DFT results

Crystal & Space group & System & Method & Remark & Result \\
\hline
(010)-oriented monoclinic ScPb$_2$BiO$_6$ surface & P2$_1$/c & 5.8 Å thick layer & DFT-PBEsol & - & surface energy per unit area 0.71 J/m² \\
orthorhombic Sc$_4$As$_3$Se & Cmmm & neutral As vacancy (site 2 of 2), 32-atom cell, chemical potentials of the pure elements & DFT-PBEsol & - & E$_{form}$ 3.31 eV \\
Ti2Ge & P4/nmm & (101) surface, 9.7 Å film & HSEsol & doubtful: it includes the strain energy of another functional's geometry & surface energy per unit area 2.55 J/m² \\
trigonal GeSb$_4$STe$_6$ & P$\bar{3}$m1 & Hf replacing Sb (next to 6 Te), on 1 of 12 sublattice sites & PET-OMat-S (machine-learned potential) & doubtful: it includes the strain energy of another functional's geometry & substitutional energy -1.59 eV \\